Computed values

dried amorphous SiO2, with strained, exposed Si and 1.4 free OH per nm², C atom (bonded to 2 O and C) of intact adsorbed acetic acid, coverage 0.69 per nm² by HSE06 ΔSCF on r2SCAN+rVV10 geometries (remark: not checked against measurements; one small patch, and a learned potential made the glass; the surface is metastable, as it has a lower form; at best metastable, as a reacted form is lower; less sure, as electrons probably drifted into a level that the hole pulls down) => C 1s BE shift (reference: C attached to C and 2 O in AcOH vapor) 1.19 eV